Computed values

At the PBEsol level, ZnHg2TeSSe [P21] shows a calculated energy gap of 0.00 eV.

At the PBEsol level, La2RhPtGa6 [Amm2] shows a calculated energy gap of 0.00 eV.